DFT results

| Compound | Space group | System | Method | Remark | Result |
|---|---|---|---|---|---|
| KAlSe2 | I-42d | - | DD-r2SCANH | - | theoretical band gap 4.57 eV |
| rhombohedral MoLiK₂O₃F₃ | R3, #146 | - | optB88-vdW | doubtful: it includes the strain energy of another functional's geometry | formation energy -2.75 eV per atom |
| monoclinic Hf₅Al₁₅La₃O₃₇ | Cc, #9 | - | DFT (LDA) | doubtful: it includes the strain energy of another functional's geometry | formation energy -3.50 eV per atom |
| orthorhombic NiCo₆Ti₅ | Immm, #71 | +0.75% shear, axes [010] and [100] | EAM (force field) | doubtful: it relaxed to a cell whose proportions differ from the given one's by over 8% | energy relative to the unstrained cell 0.234 meV/atom; shear stress 0.725 GPa |